Calculations on a Fe atom (in C8H17FeN2; bonded to 2 N, and to 2 O of the surface) of the adsorbed product of the step O-H* + Fe(iPr-amd)2 → O-Fe(iPr-amd)* + HiPr-amd (iPr-amd = N,N'-diisopropylacetamidinato) on SiO₂(101) (α-cristobalite, single SiOH: 4.9 nm⁻²) (coverage 0.61 per nm²) with r²SCAN ΔSCF on r²SCAN+rVV10 geometries (remark: not checked against measurements; the product may have lower forms; less sure, as electrons probably drifted into a level that the hole pulls down; about the mean of a spin-split line; functionals disagree widely; less sure for a transition metal in a compound) yield a Fe 2p3/2 binding energy shift relative to Fe bonded to 5 C in gas-phase Fe(CO)₅ of -1.71 eV and a Fe 2p3/2 final-state shift (screening part only) vs. Fe bonded to 5 C in Fe(CO)₅(g) of 0.20 eV.